First-principles data

the gas-phase oxidative addition Co(CO)3 + CH4 → CoH(CH3)(CO)3
functional: ωB97X-D3(BJ)
remark: a species has a lower, rearranged form
product C-H distance for the bond that was broken: 2.21 Å
C–H Mayer bond order in the product (broken bond): 0.13
length of the newly formed Co–C bond in the product: 1.99 Å
Mayer bond order of the product's new cobalt–carbon bond: 0.90
length of the newly formed Co–H bond in the product: 1.48 Å
Mayer bond order of the product's new cobalt–hydrogen bond: 0.74

gas-phase abstraction SiH(N(CH3)2)3 + NH2 → SiH(N(CH2)(CH3))(N(CH3)2)2 + NH3
functional: ωB97X-D3(BJ)
C–H interatomic distance for the bond that reacts in the first reactant: 1.10 Å
first-reactant Mayer bond order for the C–H bond that undergoes reaction: 0.95
first-reactant Hirshfeld net charge on the reacting C: -0.06 e

pre-reaction adduct of the vapor-phase abstraction Hf(N(CH₃)₂)4 + OH → Hf(CH₃NCH₂)(N(CH₃)₂)3 + H₂O, doublet
functional: ωB97X-D3(BJ)
d(C–H) for the bond broken by the reaction: 1.10 Å
C-H MBO (bond broken on reaction): 0.94
r_O–H (bond formed during the reaction): 2.43 Å
Mayer bond index of the O-H bond that the reaction creates: 0.00

reactant complex of the gas-phase abstraction Cu(P(CH3)3)Cp + H → Cu(P(CH2)(CH3)2)Cp + H2, doublet
functional: ωB97X-D3(BJ)
d(C–H) for the bond broken by the reaction: 1.10 Å
C-H MBO (bond broken on reaction): 0.94
hydrogen–hydrogen distance for the bond formed by the reaction: 2.92 Å
Mayer bond index for the H-H bond formed by the reaction: 0.00

the gas-phase abstraction MoH2(EtCp)2 + CH3 → MoH2(cyclo[C(CHCH3)CHCHCHCH])(EtCp) + CH4
functional: ωB97X-D3(BJ)
C–H interatomic distance for the bond that reacts in the first reactant: 1.10 Å
first-reactant Mayer bond order for the C–H bond that undergoes reaction: 0.94
net charge on the Mo atom in reactant 1 by Hirshfeld partitioning: 0.35 e
first-reactant Hirshfeld net charge on the reacting C: -0.07 e

reactant complex for gas-phase abstraction from Al(CH₃)₂Cl by CF₃ to give Al(CH₂)(CH₃)Cl and CHF₃, doublet
functional: ωB97X-D3(BJ)
d(C–H) for the bond broken by the reaction: 1.10 Å
C-H MBO (bond broken on reaction): 0.93
r_C–H (bond formed during the reaction): 3.32 Å
Mayer bond index of the C-H bond that the reaction creates: 0.00